DFT results

| Compound | Symmetry | Functional | Density of states N(E) averaged over approximately E_F ± 0.4 eV [states/eV per atom] |
|---|---|---|---|
| tetragonal Au6InSn | P4/mmm | LDA | 0.329 |